First-principles data

vdW-DF-cx gives ordered TiAl0.5Ga0.5O3 (space group #146) (+3% biaxial strain parallel to (0001)) a DOS near E_F (about ±0.2 eV) of 0.464 states/eV per atom, a spin polarization ratio near the Fermi energy of 98.94 % and a maximum local spin moment of 0.897 μB. PET-OMAD-S (machine-learned potential) gives As2In4NP (space group #6) a lowest ω_opt(Γ) (< 0 if imaginary) of 37.41 cm^-1. PBE predicts that a freestanding sheet of ordered In0.75Ga0.25Se (+4.8% in-plane uniaxial strain perpendicular to the shortest lattice vector, other dimensions fixed) has a VBM depth below vacuum of 5.82 eV. MACE-MPA-0 (machine-learned potential) gives AgCs2F6Sc (space group #225) (at the lattice parameters of Cs2AgGaF6) (remark: without LO-TO splitting) a top zone-centre optical mode of 493 cm^-1. r2SCAN gives In2N3Y (space group #15) a V/N of 13.4 Å3/atom. PBEsol predicts that a freestanding sheet of ordered In0.75Ga0.25Te (remark: doubtful) has an electron affinity (EA) of 4.01 eV. PET-OMat-S (machine-learned potential) gives Al5Nb (space group #167) a C44 of 88.26 GPa. LDA gives ordered Ga0.625Al0.375N (space group #8) (ordered Cm structure with 58% unlike-atom pairs) (remark: doubtful: it includes the strain energy of another functional's geometry) an energy relative to the ordered P3m1 structure of -3.441 meV/atom. r2SCAN predicts that ordered In0.8Ga0.2Sb (space group #44) (+2.4% uniaxial strain parallel to [001]) has a largest Ga–ligand distance in the first coordination shell of 2.725 angstrom and a strain averaged over the two transverse directions of -0.764 %. GFN1-xTB (tight binding) predicts that CSi9 (space group #8) (-2.4% uniaxial strain parallel to [001]) has a V/N of 19.1 Å3/atom. HSE06@PBE predicts that ordered AlP0.5As0.5 (space group #160) (+3% uniaxial strain parallel to [0001]) has a theoretical electronic band gap of 1.92 eV. PBE predicts that GeO2 (space group #20) (-1% biaxial strain parallel to (001)) (remark: doubtful) has an orientationally averaged effective hole mass (harmonic average) of 3.835 mₑ. EAM (force field) gives Al5Ni (space group #12) a V/N of 14.6 Å3/atom. MACE-MPA-0 (machine-learned potential) gives monoclinic AlGaO3 (space group #12) a V/N of 10.4 Å3/atom. MACE-MPA-0 (machine-learned potential) gives N3VZr2 (space group #12) (-1% biaxial strain parallel to (001)) a V/N of 11.2 Å3/atom. PBEsol gives ordered CsHf0.5Ti0.5Br3 (space group #164) a DOS near E_F (about ±0.2 eV) of 0.329 states/eV per atom, a spin polarization ratio near the Fermi energy of -16.98 % and a maximum local spin moment of 1.190 μB. PET-OMAD-S (machine-learned potential) predicts that AlAs6GaIn4 (space group #156) has a V/N of 26.4 Å3/atom. r2SCAN predicts that CNTi2 (space group #123) has a DOS near E_F (about ±0.2 eV) of 0.303 states/eV per atom and a Fermi velocity averaged over the Fermi surface of 6.287 10⁵ m/s. PBE+D3(BJ) gives Hf2ZrSe6 (space group P-3m1) (-1% biaxial strain in the (0001) plane) a perpendicular strain ε_⊥ along the (0001) normal of 0.380 %. SevenNet-0 (machine-learned potential) gives CSi3 (space group #115) (+1.2% biaxial strain parallel to (001)) (remark: doubtful: it relaxed to a cell whose proportions differ from the given one's by over 8%) a V/N of 14.6 Å3/atom. PBE predicts that FeNiPdPt (space group #47) has a V/N of 13.7 Å3/atom. mBJ gives CdZn2S2Se (space group P3m1) (-2.4% biaxial strain in the (0001) plane) an effective mass of electrons of 0.24 mₑ. PBEsol predicts that C2HfSi (space group #186) has a ρ_calc of 7.375 g/cm³, a nearest-neighbor distance averaged over all atoms of 1.945 angstrom, a unit-cell edge length a of 3.345 angstrom and a mean Hf-site bond distance (CN = 4) of 2.112 angstrom. PBEsol gives zinc-blende InAs (space group F-43m) (-4.5% biaxial strain in the (001) plane, other dimensions held) a ΔE vs. the undeformed cell of 49.19 meV/atom and a mean in-plane stress σ_∥ (positive = tensile) of -6.847 GPa. optB88-vdW predicts that O2SnSr (space group #99) has an effective mass of electrons of 0.74 mₑ. PBEsol gives Ba2AlTaO6 (space group P4/mmm) (+2% biaxial strain in the (001) plane) (remark: doubtful) an orientationally averaged effective hole mass (harmonic average) of 1.341 mₑ. PET-MAD-S 1.6 (machine-learned potential) gives N5V2W3 (space group #187) a C44 of 135.9 GPa. PBE gives quartz (O2Si) (space group #154) a bulk modulus K of 31 GPa. When it is measured, the bulk modulus is 36.6 GPa (quartz). PBE gives CuRh (space group #221) a theoretical electronic band gap of 0.00 eV. PBEsol predicts that Ag2CuSn (space group #31) (under 20 GPa pressure) has a largest Sn–ligand distance in the first coordination shell of 2.841 angstrom and a relative volume change of -12.09 %. PBEsol predicts that CaCuSe2 (space group #123) has a DOS near E_F (about ±0.2 eV) of 0.316 states/eV per atom, a Fermi velocity averaged over the Fermi surface of 6.734 10⁵ m/s, a G_Hill of 16.62 GPa, a polycrystalline Young's modulus (Hill) of 45.21 GPa, a C11 of 135.0 GPa and a C12 of 59.52 GPa. PBE+D3(BJ) predicts that NaCl-type AgCl (+0.8% biaxial strain parallel to (111)) has a ΔE vs. the undeformed cell of 0.181 meV/atom and a mean in-plane stress σ_∥ (positive = tensile) of 0.161 GPa.